Computed values

SrLaAgS$_{3}$ in Cmcm, orthorhombic
functional: r2SCAN+rVV10
ΔH$_{f}$: -1.89 eV per atom

Rb$_{2}$PbSnBi$_{2}$ in P3m1, trigonal
functional: r2SCAN+rVV10
ΔH$_{f}$: -0.35 eV per atom

BaPrSn$_{2}$S$_{6}$ in Pmc2$_{1}$, orthorhombic
functional: r2SCAN
ΔH$_{f}$: -1.40 eV per atom

SrCu$_{2}$S$_{2}$ in Fddd, orthorhombic
functional: r2SCAN
ΔH$_{f}$: -1.04 eV per atom

Ba$_{3}$Mg$_{8}$Zn$_{3}$ in Immm, orthorhombic
functional: r2SCAN
ΔH$_{f}$: -0.06 eV per atom

YZrTe3 in P21/m
functional: r2SCAN+rVV10
ΔH$_{f}$: -1.29 eV per atom

FrCuF3 in I4/mcm
functional: r2SCAN
ΔH$_{f}$: -2.30 eV per atom

Cs$_{4}$SBrF in P2$_{1}$/m, monoclinic
functional: r2SCAN+rVV10
ΔH$_{f}$: -1.88 eV per atom

LaRh$_{2}$Bi in R$\bar{3}$m, rhombohedral
functional: r2SCAN
ΔH$_{f}$: -0.57 eV per atom

LaPd3Ga4 in P4/mmm
functional: r2SCAN
ΔH$_{f}$: -0.68 eV per atom

SbTeSe$_{3}$ in P2$_{1}$/m, monoclinic
functional: r2SCAN+rVV10
ΔH$_{f}$: -0.04 eV per atom

InSn$_{2}$Te$_{3}$ in Immm, orthorhombic
functional: r2SCAN+rVV10
ΔH$_{f}$: -0.31 eV per atom

Ra$_{3}$Cu$_{2}$H$_{8}$ in R$\bar{3}$m, rhombohedral
functional: r2SCAN
ΔH$_{f}$: -0.41 eV per atom

K$_{2}$PaS$_{3}$ in C2/m, monoclinic
functional: r2SCAN+rVV10
ΔH$_{f}$: -1.80 eV per atom

ZrFeCoSn in F$\bar{4}$3m, cubic
functional: r2SCAN
ΔH$_{f}$: -0.24 eV per atom

ZnInGaBr4 in P21/m
functional: r2SCAN+rVV10
ΔH$_{f}$: -0.77 eV per atom